Computed values

CoRh9Ir2 (P4/mmm) / r2SCAN / number of electrons in occupied 3d states per Co atom 7.5 / cobalt 3d band centre (filled states only, Fermi level at zero) -2.92 eV / number of electrons in occupied 4d states per Rh atom 8.2 / rhodium 4d band centre (filled states only, Fermi level at zero) -3.18 eV / number of electrons in occupied 5d states per Ir atom 7.8 / iridium 5d band centre (filled states only, Fermi level at zero) -3.60 eV
BaCrS3 (Cm) / r2SCAN / average Ba Bader charge 1.55 e / average Cr Bader charge 1.40 e / average S Bader charge -0.98 e
C6H6Cl2N2Pt (P21/c) / r2SCAN+rVV10 / average Pt Bader charge 0.76 e / average C Bader charge 0.28 e / average N Bader charge -1.22 e / average H Bader charge 0.18 e / average Cl Bader charge -0.55 e
K2SiTe3O12 (R-3m) / r2SCAN shifted to the HSE06 gap / n_∞ 1.81 / high-frequency dielectric constant ε_∞ 3.29 / refractive index at 589 nm 1.85 / birefringence Δn at long wavelengths 0.070 / double refraction for 589 nm light 0.076 / Abbe number 31
FeMn3Ta2 (R-3m) / r2SCAN / tantalum 5d density of states at the Fermi energy per eV per tantalum atom 0.75 / manganese 3d density of states at the Fermi energy per eV per manganese atom 0.84 / iron 3d density of states at the Fermi energy per eV per iron atom 0.63
PtY6P2S3 (C2/m) / r2SCAN / minimum Y–P interatomic distance 2.77 Å / minimum Y–S interatomic distance 2.78 Å / minimum Y–Pt interatomic distance 2.80 Å
NiRhAs (Pnma) / r2SCAN / nickel 3d density of states at the Fermi energy per eV per nickel atom 0.23 / rhodium 4d density of states at the Fermi energy per eV per rhodium atom 0.32 / arsenic 4s density of states at the Fermi energy per eV per arsenic atom 0.030 / arsenic 4p density of states at the Fermi energy per eV per arsenic atom 0.17
Ga2CuRuLa (P4/nmm) / r2SCAN / real part of the dielectric function at 633 nm -8.1 / imaginary permittivity ε″ at 633 nm 17
RuPt2 (I4/mmm) / r2SCAN / calculated energy gap including spin-orbit interaction 0.00 eV
Bi2AuAgBa2 (P-6m2) / r2SCAN+rVV10 / V_zz at the Ba nucleus 0.06 ×10²¹ V/m² / η_Q(Ba) 0.00 / Ba quadrupolar coupling constant C_Q (absolute value) 0.359 MHz / highest-frequency Ba NQR line 0.180 MHz / V_zz at the Ag nucleus 15.6 ×10²¹ V/m² / η_Q(Ag) 0.00
PdCdF6 (R-3) / r2SCAN / elastic stiffness constant C11 49.8 GPa / elastic stiffness constant C12 12.4 GPa / elastic stiffness constant C13 30.1 GPa / elastic stiffness constant C33 66.7 GPa / elastic stiffness constant C44 32.7 GPa / elastic stiffness constant C14 -13.7 GPa
GaMg3Ba2 (R-3m) / r2SCAN / unscreened intraband plasma energy 3.38 eV / minimum unscreened ħω_p over polarizations 3.22 eV / position of the lowest plasmon resonance 9.41 eV / −ε′/ε″ (633 nm) 0.49 / solar-weighted absorptance of an optically thick sample 36 % / daylight transmittance of a 10 nm film 35 %